Calculated properties

[rev-vdW-DF2] Rh(CH2CHCH2)(CO) on Si-terminated MnP-type RhSi(011) (cell axes b < a < c) pre-covered with 6.3 Cl/nm², 1.58 nm² of surface per periodic cell: shortest adsorbate-to-substrate Rh–Si bond distance = 2.38 Å, minimum Rh-Rh bond length between adsorbate and surface = 2.73 Å, shortest adsorbate-to-substrate C–Rh bond distance = 2.03 Å, longest intra-adsorbate Rh-C bond length = 2.25 Å, maximum C–C bond distance in the adsorbate = 1.42 Å, r(C–O) within the adsorbate = 1.17 Å